Simulation summary

## rhombohedral CuPd$_{3}$Sb$_{8}$ [No. 148]
r2SCAN results
Pd 4d PDOS at E$_{F}$ (states/eV/Pd atom): 0.16
Cu 3d PDOS at E$_{F}$ (states/eV/Cu atom): 0.15
Sb 5s PDOS at E$_{F}$ (states/eV/Sb atom): 0.047
Sb 5p PDOS at E$_{F}$ (states/eV/Sb atom): 0.36

## MgRuIn4 [I4/mcm]
r2SCAN results
Ru 4d PDOS at E$_{F}$ (states/eV/Ru atom): 1.08
In 5s PDOS at E$_{F}$ (states/eV/In atom): 0.10
In 5p PDOS at E$_{F}$ (states/eV/In atom): 0.46

## tetragonal PdNbZr [No. 129]
r2SCAN results
Zr 4d PDOS at E$_{F}$ (states/eV/Zr atom): 0.73
Nb 4d PDOS at E$_{F}$ (states/eV/Nb atom): 0.75
Pd 4d PDOS at E$_{F}$ (states/eV/Pd atom): 0.14

## PtAuZn2 [I4/mmm]
r2SCAN results
Pt 5d PDOS at E$_{F}$ (states/eV/Pt atom): 0.31
Au 5d PDOS at E$_{F}$ (states/eV/Au atom): 0.14
Zn 3d PDOS at E$_{F}$ (states/eV/Zn atom): 0.005

## Zr6SnN [R-3]
r2SCAN results
Zr 4d PDOS at E$_{F}$ (states/eV/Zr atom): 0.60
Sn 5s PDOS at E$_{F}$ (states/eV/Sn atom): 0.004
Sn 5p PDOS at E$_{F}$ (states/eV/Sn atom): 0.069
N 2p PDOS at E$_{F}$ (states/eV/N atom): 0.057

## Ba3Ag4Al7 [C2/m]
r2SCAN results
Ba 5d PDOS at E$_{F}$ (states/eV/Ba atom): 0.57
Ag 4d PDOS at E$_{F}$ (states/eV/Ag atom): 0.050
Al 3p PDOS at E$_{F}$ (states/eV/Al atom): 0.37

## orthorhombic Ir$_{2}$Hf$_{3}$Sc [No. 26]
r2SCAN results
Sc 3d PDOS at E$_{F}$ (states/eV/Sc atom): 0.76
Hf 5d PDOS at E$_{F}$ (states/eV/Hf atom): 0.78
Ir 5d PDOS at E$_{F}$ (states/eV/Ir atom): 0.21

## Ta3NbMn4 [Pmmm]
r2SCAN results
Ta 5d PDOS at E$_{F}$ (states/eV/Ta atom): 0.12
Nb 4d PDOS at E$_{F}$ (states/eV/Nb atom): 0.16
Mn 3d PDOS at E$_{F}$ (states/eV/Mn atom): 0.22

## monoclinic PdCoSe$_{4}$ [No. 10]
r2SCAN+rVV10 results
Co 3d PDOS at E$_{F}$ (states/eV/Co atom): 0.34
Pd 4d PDOS at E$_{F}$ (states/eV/Pd atom): 0.13
Se 4p PDOS at E$_{F}$ (states/eV/Se atom): 0.26

## SrPb [Cmcm]
r2SCAN results
Sr 4d PDOS at E$_{F}$ (states/eV/Sr atom): 0.32
Pb 6s PDOS at E$_{F}$ (states/eV/Pb atom): 0.030
Pb 6p PDOS at E$_{F}$ (states/eV/Pb atom): 0.27

## tetragonal Co$_{5}$Ti$_{4}$Y [No. 123]
r2SCAN results
Y 4d PDOS at E$_{F}$ (states/eV/Y atom): 0.48
Ti 3d PDOS at E$_{F}$ (states/eV/Ti atom): 0.64
Co 3d PDOS at E$_{F}$ (states/eV/Co atom): 0.19

## Sc2AgIn [P4/mmm]
r2SCAN results
Sc 3d PDOS at E$_{F}$ (states/eV/Sc atom): 1.18
Ag 4d PDOS at E$_{F}$ (states/eV/Ag atom): 0.088
In 5s PDOS at E$_{F}$ (states/eV/In atom): 0.017
In 5p PDOS at E$_{F}$ (states/eV/In atom): 0.27

## hexagonal Ga$_{3}$Rh$_{2}$Ti$_{3}$ [No. 189]
r2SCAN results
Ti 3d PDOS at E$_{F}$ (states/eV/Ti atom): 0.65
Rh 4d PDOS at E$_{F}$ (states/eV/Rh atom): 0.29
Ga 4s PDOS at E$_{F}$ (states/eV/Ga atom): 0.024
Ga 4p PDOS at E$_{F}$ (states/eV/Ga atom): 0.17

## orthorhombic Pu$_{2}$O$_{2}$Cl$_{5}$ [No. 65]
r2SCAN+U results
Pu 6d PDOS at E$_{F}$ (states/eV/Pu atom): 0.005
Pu 5f PDOS at E$_{F}$ (states/eV/Pu atom): 0.12
O 2p PDOS at E$_{F}$ (states/eV/O atom): 0.050
Cl 3p PDOS at E$_{F}$ (states/eV/Cl atom): 0.011

## Y3MnIn3Ge2 (yttrium manganese indium germanide) [P-62m]
r2SCAN results
Y 4d PDOS at E$_{F}$ (states/eV/Y atom): 0.69
Mn 3d PDOS at E$_{F}$ (states/eV/Mn atom): 0.91
In 5s PDOS at E$_{F}$ (states/eV/In atom): 0.028
In 5p PDOS at E$_{F}$ (states/eV/In atom): 0.15
Ge 4s PDOS at E$_{F}$ (states/eV/Ge atom): 0.016
Ge 4p PDOS at E$_{F}$ (states/eV/Ge atom): 0.19

## trigonal InYCa [No. 156]
r2SCAN results
Ca 3d PDOS at E$_{F}$ (states/eV/Ca atom): 0.14
Y 4d PDOS at E$_{F}$ (states/eV/Y atom): 0.29
In 5s PDOS at E$_{F}$ (states/eV/In atom): 0.004
In 5p PDOS at E$_{F}$ (states/eV/In atom): 0.092